First-principles data

rev-vdW-DF2 gives subsurface F_i in NiAl(100) (Al termination) (weakest-bound of 7 F_ads per cell (10.6 nm⁻²) taken to its lowest-energy site with depth between 2.15 and 4.3 Å, the rest remaining F_ads) a ν_min(F) (lowest of 3 modes, fixed host) of 179 cm⁻¹, a middle of the three vibrational frequencies of F (host atoms fixed) of 185 cm⁻¹ and a ν_max(F) (highest of 3 modes, fixed host) of 414 cm⁻¹.
rev-vdW-DF2 predicts that the transition state for diffusion of F into the Mo/Si-terminated tetragonal MoSi2(110) surface (the most weakly bound atom of an adsorbed layer of 9.3 F atoms/nm² (5 per cell), with the others left on the surface, between its most stable site on the surface and that 2.15 to 4.3 Å deep) (remark: rough, as the saddle is mainly a motion of other atoms; the saddle leads to a state with another adatom moved) has a ν_⊥(F) (lower of two modes perpendicular to the path, fixed host) of 361 cm⁻¹ and a higher of the two F vibrational frequencies perpendicular to the path (host atoms fixed) of 437 cm⁻¹.
rev-vdW-DF2 predicts that the transition state for diffusion of F into the Al-terminated θ-CuAl2(001) surface (F coverage 9.6 nm⁻² (7 per cell), least strongly bound atom between its lowest-energy surface and subsurface (depth ≤ 2.15 Å) sites, others stay on the surface) (remark: the layer reconstructs the surface, and other reconstructions may be lower; a whole plane shifted sideways, so it may depend on the slab's size; the saddle leads to a state with a displaced host atom) has a ν_⊥(F) (lower of two modes perpendicular to the path, fixed host) of 247 cm⁻¹ and a higher of the two F vibrational frequencies perpendicular to the path (host atoms fixed) of 350 cm⁻¹.
r2SCAN meta-GGA gives one additional F atom incorporated in an amorphous Cu50Ta50 matrix (strongest binding site in one cell, Ta neighbor distances 2.14/2.15/2.23/2.26 Å) (remark: a learned potential made the glass) a fluorine vibrational wavenumber in the fixed host (lowest of three modes) of 244 cm⁻¹, a F vibrational frequency (host atoms fixed, middle of three modes) of 295 cm⁻¹ and a fluorine vibrational wavenumber in the fixed host (highest of three modes) of 444 cm⁻¹.